Simulation summary

formula, case, method, remark, result
"substrate-free Hf0.5Zr0.5O2 film 6 cation layers thick, cut parallel to the (001) plane of the tetragonal P42/nmc crystal", "Miller indices referred to a 3.6 × 3.6 × 5.2 Å cell, alternating Hf and Zr planes, 2 O adsorbed as peroxide per 26 Å² cell on each surface", r²SCAN+rVV10, not checked against measurements; the k-mesh can miss a band edge, ionization energy averaged over both surfaces 7.94 eV; Eea averaged over the two sides 4.46 eV; calculated bandgap (counting any surface states) 3.49 eV
"substrate-free ZrO2 film 5 cation layers thick, cut parallel to the (101) plane of the tetragonal P42/nmc crystal", "hkl in the 3.6 × 3.6 × 5.2 Å cell setting, NH-for-O substitution at 2 per 45 Å² on each face", one-shot HSE06 on r²SCAN+rVV10 orbitals and geometries, this method missed its lab check; sensitive to the arrangement of H; the k-mesh can miss a band edge, bulk-referenced ionization potential (average of the two surfaces) 7.40 eV
unsupported (110) nanosheet comprising 8 cationic layers of m-HfO2 (P21/c), "peroxide-type oxygen adsorption on both sides, 3 O per side per 38 Å² cell", one-shot HSE06 on r²SCAN+rVV10 orbitals and geometries, this method missed its lab check; the k-mesh can miss a band edge, bulk-referenced ionization potential (average of the two surfaces) 8.72 eV
freestanding AlN thin film with (110) surfaces and 9 cation layers derived from the Fm-3m rocksalt structure, clean slab, HSE06 on r²SCAN+rVV10 geometries, not checked against measurements; the k-mesh can miss a band edge, ionization energy averaged over both surfaces 5.19 eV; Eea averaged over the two sides 2.82 eV; calculated bandgap (counting any surface states) 2.37 eV
"free-standing α-Ga2O3 in the corundum structure (R-3c, (11-20) slab, thickness = 6 cation layers)", "indexing cell 5.0 Å × 5.0 Å × 13.4 Å, H2O uptake of 2 per 39 Å² per side", one-shot HSE06 on r²SCAN+rVV10 orbitals and geometries, this method missed its lab check; sensitive to the arrangement of H; the k-mesh can miss a band edge, bulk-referenced ionization potential (average of the two surfaces) 7.36 eV
suspended 6-cation-layer-thick TiO2 membrane cut parallel to the (001) plane of anatase (I41/amd), "2×2 slab, 3 NH replacing as many O per surface per 57 Å² cell", r²SCAN+rVV10, not checked against measurements; sensitive to the arrangement of H; the k-mesh can miss a band edge, ionization energy averaged over both surfaces 5.51 eV; Eea averaged over the two sides 4.17 eV; calculated bandgap (counting any surface states) 1.34 eV
free-standing wurtzite (P6_3mc) GaN(10-10) slab with 4 cation layers, clean slab, HSE06 on r²SCAN+rVV10 geometries, not checked against measurements; the k-mesh can miss a band edge, ionization energy averaged over both surfaces 6.29 eV; Eea averaged over the two sides 3.52 eV; calculated bandgap (counting any surface states) 2.77 eV
"slab model of the orthorhombic Pca21 ZrO2 (001) surface (free-standing, 6 cation layers)", "polar axis c, 1×2 cell, with 2 × (OH⁻ added on the positive face and H⁺ added on the negative face), doped with 1 Al for Zr and 1 interstitial H per 53 Å² cell, dopants in the middle layers", one-shot HSE06 on r²SCAN+rVV10 orbitals and geometries, not checked against measurements; sensitive to the arrangement of H; the k-mesh can miss a band edge, ionization potential of the positively poled surface 7.69 eV; ionisation energy I of the surface with negative bound charge 6.63 eV; χ (P⁺ surface) 2.36 eV; electron affinity (negative polarization face) 1.30 eV; calculated bandgap (counting any surface states) 5.33 eV
free-standing θ-Al2O3(100) slab (C2/m) with 6 cation layers, "indexed using lattice parameters 11.8, 2.9 and 5.6 Å, 2×1 simulation cell, 2 HCl per 33 Å² added to each of the two surfaces", r²SCAN+rVV10, the same calculation in HSE06 missed its lab check; some molecules are loosely bound and turn easily; sensitive to the arrangement of H; the k-mesh can miss a band edge, bulk-referenced ionization potential (average of the two surfaces) 9.01 eV